LC-ωPBE-D3(BJ)/SMD//B3LYP-D4 predicts that the aqueous cleavage of the Si-Si bond of SiH(SiH3)2-SiH3 (a cluster model of silicon) by F⁻ (1 further explicit water, etchant at 1 mol/L, associative path) (remark: this method missed its lab check; the change with temperature is unreliable; with so few waters the barrier may be far off) has a log10 of the Eyring rate constant per bond (s⁻¹) at 80 °C and 1 M etchant of -2.5.
ωB97M-V/C-PCM//B3LYP-D4 predicts that the aqueous oxidation of the Si-C bond of Si(OH)$_2$F-CH$_3$ (a cluster model of a low-k organosilicate) by HO$_2$⁻ (3 extra explicit H2O, [etchant] = 1 M, multistep oxidation pathway) (remark: this method missed its lab check; the change with temperature is unreliable; probably too high, as this functional overestimates saddles with a long O-O bond) has a log10 of the Eyring rate constant per bond (s⁻¹) at 80 °C and 1 M etchant of -6.9.